Computed values

cubic boron nitride, defect pair of a Be-on-B substitution and a Be-on-B substitution, charge -1, spin 1/2, about C2v symmetry, nucleus: B with 4 N at 1.49 to 1.58 Å, 1.49 Å from the atom with the most spin, mean of 2 alike / r2SCAN on HSE06 geometries (remark: in a test radical the isotropic part was over 25% off the all-electron value) / ¹¹B isotropic HFCC -15.7 MHz / ¹¹B anisotropic hyperfine constant b (A∥ = a + 2b) 1.23 MHz